DFT results

With optB86b-vdW on r2SCAN geometries, we obtain for interstitial zinc (Zn_i) diffusion in Ti [P63/mmc, No. 194] (remark: not checked against measurements) a solution energy at the highest saddle point, relative to bulk Zn of 2.38 eV and an E_int − E_min, with E_int for the true interstitial and E_min for the lowest-energy form, on a host site of 0.44 eV.
With r²SCAN, we obtain for interstitial rhodium (Rh_i) diffusion in W [Pm-3n, No. 223] (remark: not checked against measurements) a solution energy at the highest saddle point, relative to bulk Rh of 7.21 eV.